Calculations on Ag in Im-3m with DFT-PBEsol yield a Fermi velocity averaged over the Fermi surface of 13.72 10⁵ m/s, a Drude ħω_p (rms average over x, y and z) of 9.264 eV, a product of resistivity and electron mean free path, averaged over directions of 8.128 10⁻¹⁶ Ω m² and an E − E_fcc of 41.94 meV atom⁻¹. When Ag (Fm-3m) is measured, the plasma energy is 9.2 eV (Drude fit with constant interband permittivity).

Calculations on CuAl in R-3m with r²SCAN+rVV10 (remark: doubtful) yield a Fermi velocity averaged over the Fermi surface of 8.062 10⁵ m/s.

Calculations on NiAs-type nickel(II) telluride with RPBE (remark: doubtful) yield a Fermi velocity averaged over the Fermi surface of 4.966 10⁵ m/s.

With DFT-PBEsol, we obtain for rhombohedral nickel monoaluminide in R-3m, rhombohedral (on the lattice of AgAl) (remark: doubtful) a Fermi velocity averaged over the Fermi surface of 3.419 10⁵ m/s.

With vdW-DF-C09, we obtain for tetragonal CdTi in P4/nmm, tetragonal (remark: doubtful) a Fermi velocity averaged over the Fermi surface of 3.730 10⁵ m/s.

With DFT (r2SCAN), we obtain for kotulskite (palladium monotelluride) (remark: doubtful) a Fermi velocity averaged over the Fermi surface of 5.073 10⁵ m/s.

Calculations on tetragonal AlCu2Co in P4/mmm, tetragonal with DFT-PBE yield a Fermi velocity averaged over the Fermi surface of 3.405 10⁵ m/s, a modulus of rigidity (Hill average) of 70.81 GPa, a VRH-averaged elastic modulus E of 184.8 GPa and a ν_VRH of 0.305.

With DFT-PBE, we obtain for CrB-type YSi in Cmcm (remark: doubtful) a Fermi velocity averaged over the Fermi surface of 4.283 10⁵ m/s.